Computed values

When loss of one F atom from adsorbed Al(C2H5)2F to the surface, forming Al(C2H5)2* and F*, on Al-terminated Al3Ti(110) is calculated with harmonic transition-state theory on optB88-vdW//rev-vdW-DF2 (remark: the same calculation in rev-vdW-DF2 missed its lab check on barriers), the log10 of the forward rate coefficient in s⁻¹ at 200 °C is 7.2, the log10 of the forward rate coefficient in s⁻¹ at 300 °C is 8.2, the log10 of the forward rate coefficient in s⁻¹ at 400 °C is 8.9, the log10 of the reverse reaction rate per site in s⁻¹ at unit coverages and 300 °C is 10.4 and the reactive sticking coefficient at 300 °C (log10) is 0.0. When the decomposition SiClCH3* → SiCH3* + Cl* over Ni-terminated δ-Ni2Si(100), indexed with b < a < c is calculated with harmonic transition-state theory on r2SCAN+rVV10//rev-vdW-DF2 (remark: the same calculation in rev-vdW-DF2 missed its lab check on barriers), the log10 of the forward rate coefficient in s⁻¹ at 200 °C is 11.9, the log10 of the forward rate coefficient in s⁻¹ at 300 °C is 12.0, the log10 of the forward rate coefficient in s⁻¹ at 400 °C is 12.1 and the log10 of the reverse reaction rate per site in s⁻¹ at unit coverages and 300 °C is 10.2. When loss of one Cl atom from adsorbed SiCl2N(CH3)2 to the surface, forming SiClN(CH3)2* and Cl*, on Si-terminated WSi2(112) in the tetragonal phase is calculated with harmonic transition-state theory on RPBE//rev-vdW-DF2, the log10 of the forward rate coefficient in s⁻¹ at 200 °C is 10.8, the log10 of the forward rate coefficient in s⁻¹ at 300 °C is 11.2, the log10 of the forward rate coefficient in s⁻¹ at 400 °C is 11.4 and the log10 of the reverse reaction rate per site in s⁻¹ at unit coverages and 300 °C is 8.1. We ran harmonic transition-state theory on optB88-vdW//rev-vdW-DF2 on the surface reaction Ti(NH3)I_ads → Ti(NH3)_ads + I_ads on TiN(100), N/Ti termination (remark: the same calculation in rev-vdW-DF2 missed its lab check on barriers) and found that its log10 of the forward rate coefficient in s⁻¹ at 200 °C is 2.4, its log10 of the forward rate coefficient in s⁻¹ at 300 °C is 4.4 and its log10 of the forward rate coefficient in s⁻¹ at 400 °C is 5.8. When the reaction SiCH3* → CH3* + Si* on Si-terminated CoSi2(111) is calculated with harmonic transition-state theory on rev-vdW-DF2 (remark: this method missed its lab check on barriers), the log10 of the forward rate coefficient in s⁻¹ at 200 °C is -3.4, the log10 of the forward rate coefficient in s⁻¹ at 300 °C is -0.6, the log10 of the forward rate coefficient in s⁻¹ at 400 °C is 1.4 and the log10 of the reverse reaction rate per site in s⁻¹ at unit coverages and 300 °C is 2.8. When *CH3NCH → *CH2NCH + *H over Ir(111) is calculated with harmonic transition-state theory on RPBE//rev-vdW-DF2, the log10 of the forward rate coefficient in s⁻¹ at 200 °C is 2.7, the log10 of the forward rate coefficient in s⁻¹ at 300 °C is 4.3, the log10 of the forward rate coefficient in s⁻¹ at 400 °C is 5.5 and the log10 of the reverse reaction rate per site in s⁻¹ at unit coverages and 300 °C is 6.3. When AlH2(CH2CHCH2)(a) → AlH2(a) + CH2CHCH2(a), RhAl(110), Al/Rh termination is calculated with harmonic transition-state theory on RPBE//rev-vdW-DF2, the log10 of the forward rate coefficient in s⁻¹ at 200 °C is 2.7, the log10 of the forward rate coefficient in s⁻¹ at 300 °C is 4.1, the log10 of the forward rate coefficient in s⁻¹ at 400 °C is 5.0, the log10 of the reverse reaction rate per site in s⁻¹ at unit coverages and 300 °C is 7.0 and the reactive sticking coefficient at 300 °C (log10) is 0.0. When the reaction SiF* + H* → HF* + Si* on Mo/Si-terminated tetragonal MoSi2(110) is calculated with harmonic transition-state theory on r2SCAN+rVV10//rev-vdW-DF2 (remark: the same calculation in rev-vdW-DF2 missed its lab check on barriers; a lower path, on which other bonds change too, may exist), the base-10 logarithm of the per-site forward rate constant in s⁻¹ at 200 °C and unit coverages is -10.3, the base-10 logarithm of the per-site forward rate constant in s⁻¹ at 300 °C and unit coverages is -6.3, the base-10 logarithm of the per-site forward rate constant in s⁻¹ at 400 °C and unit coverages is -3.4 and the log10 of the reverse reaction rate per site in s⁻¹ at unit coverages and 300 °C is 3.7. When the reaction cyclo[CH(O)CH2CHCHCHCH2CH2CH]* → cyclo[CH(O)CH2CHCHCHCHCH2CH]* + H* on Cu(111) is calculated with harmonic transition-state theory on r2SCAN+rVV10//rev-vdW-DF2 (remark: the same calculation in rev-vdW-DF2 missed its lab check on barriers), the log10 of the forward rate coefficient in s⁻¹ at 200 °C is 7.3, the log10 of the forward rate coefficient in s⁻¹ at 300 °C is 8.4, the log10 of the forward rate coefficient in s⁻¹ at 400 °C is 9.1 and the log10 of the reverse reaction rate per site in s⁻¹ at unit coverages and 300 °C is 7.5. When PH3* dissociation to PH2* + H* on Si-terminated RhSi(011), a MnP-type structure indexed with b < a < c is calculated with harmonic transition-state theory on RPBE//rev-vdW-DF2 (remark: the barrier may be too low, as DFT didn't follow the whole path), the log10 of the forward rate coefficient in s⁻¹ at 200 °C is 8.2, the log10 of the forward rate coefficient in s⁻¹ at 300 °C is 9.0, the log10 of the forward rate coefficient in s⁻¹ at 400 °C is 9.5, the log10 of the reverse reaction rate per site in s⁻¹ at unit coverages and 300 °C is 6.9 and the reactive sticking coefficient at 300 °C (log10) is -3.0. We ran harmonic transition-state theory on RPBE//rev-vdW-DF2 on SiClI* ⟶ SiI* + Cl* at the Si-terminated (011) facet of PtSi (lattice constants b < a < c) and found that its log10 of the forward rate coefficient in s⁻¹ at 200 °C is 9.5, its log10 of the forward rate coefficient in s⁻¹ at 300 °C is 10.0, its log10 of the forward rate coefficient in s⁻¹ at 400 °C is 10.4 and its log10 of the reverse reaction rate per site in s⁻¹ at unit coverages and 300 °C is 4.9. We ran harmonic transition-state theory on optB88-vdW//rev-vdW-DF2 on CH3O(ads) → CH3(ads) + O(ads) on Al-terminated γ-TiAl(110) (remark: the same calculation in rev-vdW-DF2 missed its lab check on barriers; the program warned about an electronic state) and found that its log10 of the forward rate coefficient in s⁻¹ at 200 °C is 3.7, its log10 of the forward rate coefficient in s⁻¹ at 300 °C is 5.5 and its log10 of the forward rate coefficient in s⁻¹ at 400 °C is 6.8.